| crystal | space group | theory | mass density [g/cm3] | mean nearest-neighbour distance [Å] | lattice parameter a [Å] | b lattice parameter [Å] | lattice parameter c [Å] | average distance d_avg from Se to the 6 nearest atoms [Å] |
|---|---|---|---|---|---|---|---|---|
| SrSn4SeS4 | Imm2 | r2SCAN meta-GGA | 4.941 | 2.932 | 4.182 | 5.912 | 20.93 | 2.985 |